DFT results

compound	space group	functional	result	lab value
C7H8N2O2	P-1	r²SCAN+rVV10 shifted to the HSE06 gap	principal refractive index at 589 nm (42° from a) 1.49; RI at 589 nm (8° from the c axis) 1.77; principal refractive index at 589 nm (27° from b) 2.44	-
rhombohedral Sr2La2CoW2O12	R-3m	r²SCAN+U shifted to the HSE06 gap	refractive index at 589 nm (E ⊥ c) 2.30; refractive index at 589 nm for light polarized along c 2.22	-
orthorhombic BaTi4N6	Cmcm	r²SCAN shifted to the HSE06 gap	real part of the refractive index for E ∥ a at 589 nm 4.01; refractive index along the b axis at 589 nm 3.72; refractive index at 589 nm for light polarized along c 4.22	-
trigonal SbI3	-	r²SCAN+rVV10 shifted to the HSE06 gap	refractive index at 589 nm (E ⊥ c) 3.36; refractive index at 589 nm for light polarized along c 3.16	refractive index 2.78 (at 670.8 nm, in the basal plane, 298 K), refractive index 2.36 (at 589 nm, along c, 298 K)
C30H28S2	P-1	r²SCAN+rVV10 shifted to the HSE06 gap	RI at 589 nm (11° from the c axis) 1.65; principal refractive index at 589 nm (13° from a) 1.87; principal refractive index at 589 nm (30° from b) 2.34	-
monoclinic Sr2GdRuO6	P2_1/c	r²SCAN shifted to the HSE06 gap	refractive index along a* (λ = 589 nm) 2.36; RI at 589 nm (19° from the c axis) 2.38; principal refractive index at 589 nm (19° from b) 2.39	-
monoclinic NaMnAs2O7	C2	r²SCAN+U shifted to the HSE06 gap	real part of the refractive index for E ∥ a at 589 nm 1.91; refractive index along the b axis at 589 nm 1.91; index of refraction at 589 nm for light polarized perpendicular to the ab-plane 1.95	-
monoclinic MgTa2Rh3Sb3	Cc	r²SCAN shifted to the HSE06 gap	index of refraction at 589 nm approximately perpendicular to the bc-plane 4.92; refractive index along the b axis at 589 nm 5.01; RI at 589 nm (9° from the c axis) 5.18	-
triclinic C13H21BrMgO	P-1	r²SCAN+rVV10 shifted to the HSE06 gap	principal refractive index at 589 nm (27° from a) 1.58; principal refractive index at 589 nm (51° from b) 1.74; RI at 589 nm (43° from the c axis) 1.77	-
triclinic (NH4)2Mn(H2P2O7)2·2H2O	P-1	r²SCAN+U+rVV10 shifted to the HSE06 gap	principal refractive index at 589 nm (39° from a) 1.53; principal refractive index at 589 nm (45° from b) 1.54; RI at 589 nm (20° from the c axis) 1.57	-
orthorhombic RaSi6ON8	Imm2	r²SCAN shifted to the HSE06 gap	real part of the refractive index for E ∥ a at 589 nm 1.98; refractive index along the b axis at 589 nm 1.99; refractive index at 589 nm for light polarized along c 1.99	-
monoclinic Ra2HgO2Br2	C2/m	r²SCAN+rVV10 shifted to the HSE06 gap	refractive index along the b axis at 589 nm 1.91; refractive index at 589 nm for light polarized nearly perpendicular to the ab plane 1.92; principal refractive index at 589 nm (5° from a) 2.00	-
tetragonal LiLa2AgO2S2	P-4m2	r²SCAN shifted to the HSE06 gap	refractive index at 589 nm (E ⊥ c) 2.44; refractive index at 589 nm for light polarized along c 2.39	-
orthorhombic La3PuO4Cl4	Pmm2	r²SCAN shifted to the HSE06 gap	real part of the refractive index for E ∥ a at 589 nm 1.96; refractive index along the b axis at 589 nm 1.97; refractive index at 589 nm for light polarized along c 1.93	-
orthorhombic C8H18BrLiN2O4	Fdd2	r²SCAN+rVV10 shifted to the HSE06 gap	real part of the refractive index for E ∥ a at 589 nm 1.60; refractive index along the b axis at 589 nm 1.60; refractive index at 589 nm for light polarized along c 1.57	-
monoclinic Bi3AuO6	P2/m	r²SCAN shifted to the HSE06 gap	principal refractive index at 589 nm (33° from a) 2.44; refractive index along the b axis at 589 nm 2.61; RI at 589 nm (23° from the c axis) 2.64	-
monoclinic ordered Mg0.5Zn0.5VO3	Cm	r²SCAN+U shifted to the HSE06 gap	refractive index along the b axis at 589 nm 1.87; RI at 589 nm (32° from the c axis) 1.91; principal refractive index at 589 nm (44° from a) 2.03	-
monoclinic FeNpO4	P2_1/c	r²SCAN+U shifted to the HSE06 gap	RI at 589 nm (21° from the c axis) 2.57; refractive index along the b axis at 589 nm 2.62; principal refractive index at 589 nm (46° from a) 2.71	-
monoclinic RbZrCl5	C2/c	r²SCAN+rVV10 shifted to the HSE06 gap	RI at 589 nm (5° from the c axis) 1.81; refractive index along the b axis at 589 nm 1.92; index of refraction at 589 nm approximately perpendicular to the bc-plane 1.92	-
monoclinic Cs3NdHo2Se6	C2/m	r²SCAN+rVV10 shifted to the HSE06 gap	index of refraction at 589 nm for light polarized perpendicular to the ab-plane 2.36; refractive index along the b axis at 589 nm 2.47; real part of the refractive index for E ∥ a at 589 nm 2.47	-
chalcopyrite ZnSnN2	-	r²SCAN shifted to the HSE06 gap	refractive index at 589 nm (E ⊥ c) 2.60; refractive index at 589 nm for light polarized along c 2.59	-
orthorhombic RbBaPO4	Pnma	r²SCAN shifted to the HSE06 gap	real part of the refractive index for E ∥ a at 589 nm 1.69; refractive index along the b axis at 589 nm 1.68; refractive index at 589 nm for light polarized along c 1.68	-
monoclinic Rb2GeCl2F4	C2/m	r²SCAN shifted to the HSE06 gap	RI at 589 nm (25° from the c axis) 1.52; refractive index along the b axis at 589 nm 1.53; principal refractive index at 589 nm (22° from a) 1.60	-
monoclinic ordered SrSn0.5Ge0.5Se2	P2/m	r²SCAN+rVV10 shifted to the HSE06 gap	index of refraction at 589 nm for light polarized perpendicular to the ab-plane 3.27; refractive index along the b axis at 589 nm 3.50; real part of the refractive index for E ∥ a at 589 nm 3.50	-